We ran CCSD(T)//ωB97X-D3(BJ) on the gas-phase dissociative ionization e⁻ + MnH(CO)4 → MnH(CO)3 + CO⁺ + 2 e⁻ (remark: not checked against measurements; some of this molecule's thresholds have a large triples correction; a ground state's spin is unsure; spin-contaminated) and found that its thermodynamic threshold energy at 0 K is 15.86 eV.
When wz-ZnO with a cation-site Ca concentration of 8.33% (uniform switching path through layered-hexagonal, (0001) film, ε_biax = +3%, one quasirandom Zn44Ca4O48 cell) is calculated with LDA (remark: not checked against measurements), the barrier height for polarization switching is 104.2 meV per formula unit, the ΔE(reversed − initial), same dopant site occupancy is 0.0 meV per formula unit and the half of the polarisation reversal 2P_s along the c-axis is 69.1 μC/cm².
When the reaction Ir(EtCp)(chd)* → Ir(chd)* + (EtCp)* on Ir(111) precovered with 5.6 CO per nm² (1.61 nm² cell, chd: 1,3-cyclohexadiene) is calculated with harmonic transition-state theory on optB88-vdW//rev-vdW-DF2 (remark: the same calculation in rev-vdW-DF2 missed its lab check on clean surfaces' barriers; DFT didn't follow the whole path; the saddle is mainly another motion than the bond's breaking; may be too fast, as any rise to the separated fragments isn't counted), the log10 of the forward rate constant in s⁻¹ at 200 °C is 3.4, the log10 of the forward rate constant in s⁻¹ at 300 °C is 4.7 and the log10 of the forward rate constant in s⁻¹ at 400 °C is 5.6.
When nickel substituting for cerium (Ni_Ce) in ceria (CeO2) is calculated with DD-RSH-CAM (remark: less sure for a partly filled d or f shell; r2SCAN misplaces the host's 4f levels; an unsure finite-size correction; this method missed its lab check), the charge-state transition level (5+/6+) referenced to the VBM is 0.65 eV and the charge-state transition level (5+/6+) under the CBM is 4.48 eV.
We ran LC-ωPBE-D3(BJ)/SMD//B3LYP-D4 on Si–Cl bond rupture by F⁻(aq) in the post-halogen-etch silicon model cluster Si(SiH3)3–Cl (microsolvated with 1 extra H2O, 1 mol·L⁻¹ etchant, associative (via adduct)) (remark: this method missed its lab check; no saddle was found, so a constrained structure stands in for it; with so few waters the separated reactants lie too high, so the etchant seems too reactive) and found that its free energy of the Si–F bond-forming transition state TS1 relative to the isolated reactants at 25 °C is 27.9 kJ mol⁻¹ and its Gibbs free energy of TS2 (Si–Cl bond cleavage) relative to the separated reactants at 25 °C is -51.5 kJ mol⁻¹.
We ran optB88-vdW on rev-vdW-DF2 geometries on an ordered monolayer of the amine C18H39N (R-NH2 → RNH2*, R = octadecyl) on clean wurtzite ZnO(10-10) (4.47 molecules/nm², 3 per cell) (remark: this kind of calculation missed its lab check; such changes were mostly too negative) and found that its work function shift ΔΦ on coating (vacuum-level step, excluding band bending) is -2.60 eV.
We ran r2SCAN+rVV10 on a lone Pb adatom on an octahedrally coordinated (1T) PtS2 monolayer (remark: may depend on the cell and k-mesh) and found that its shortest distance to an S atom at the transition state of the lowest-barrier hop is 2.73 angstrom, its vertical distance above the clean surface's outermost atom at the saddle of the minimum-barrier hop is 1.97 angstrom, its q_Bader at the saddle point of the easiest hop is 0.85 e and its absolute Hirshfeld spin moment of the adatom at the saddle point of the easiest hop is 0.30 μB.
When an O atom (neighbours Ga at 1.84 Å (which has 4 O), Zn at 1.92 Å (4 O), In at 2.20 Å (6 O)) in non-crystalline In–Ga–Zn oxide with [In]:[Ga]:[Zn] = 2:2:1 (pristine, quenched model 7, 1 eV broadening, energies calibrated against the measured ZnO peak) is calculated with r2SCAN with a full core hole (remark: not checked against measurements; a learned potential made the glass), the absolute height of the 1st of 3 peaks in the oxygen K-edge absorption spectrum is 1.03 Mb, the absolute height of the 2nd of 3 peaks in the oxygen K-edge absorption spectrum is 0.84 Mb and the photoabsorption cross-section σ at the 3rd of 3 O K-edge peaks is 0.53 Mb.